compound, space group, case, functional, remark, E_surf [J m-2]
Ag2Cu, P4/nmm, "(001) surface, 11.1 Å film", EAM (force field), -, 0.98
MoIr3, P63/mmc, "(0001) surface, 8.7 Å film", HSE06 hybrid DFT, doubtful: it includes the strain energy of another functional's geometry, 2.92
Y2LuScO6, No. 187, "(11-20)-oriented surface, thickness t = 7.2 Å", MACE-MPA-0 (machine-learned potential), -, 1.16
Ba2IrPdIn4, Amm2, "(010) surface, 11.3 Å film", r2SCAN+SOC, doubtful: it includes the strain energy of another functional's geometry, 0.90
Ba2SrAg, No. 62, "(010)-oriented surface, thickness t = 16.6 Å", DFT (PBEsol), -, 0.41
PbRu2O6, No. 162, "(10-11)-oriented surface, thickness t = 13.4 Å", r2SCAN meta-GGA, -, 0.51
Nb4W5, I4/mmm, "(100) surface, 9.6 Å film", r2SCAN meta-GGA, -, 3.77
BaRh2Sn, No. 194, "(10-10)-oriented surface, thickness t = 3.9 Å", PET-OMAD-S (machine-learned potential), -, 1.22
TaPtCuZn, No. 216, "(110)-oriented surface, thickness t = 13.0 Å", DFT (PBEsol), -, 2.05
FeCo6Ni2, Immm, "(110) surface, 9.3 Å film", DFT-LDA, doubtful: it includes the strain energy of another functional's geometry, 3.48
RuCo2GeSi2, No. 99, "(110)-oriented surface, thickness t = 8.1 Å", r2SCAN meta-GGA, doubtful, 1.12
V4C2PS, P-6m2, "(11-20) surface, 7.6 Å film", rMS-RPBEl, doubtful: it includes the strain energy of another functional's geometry, 2.04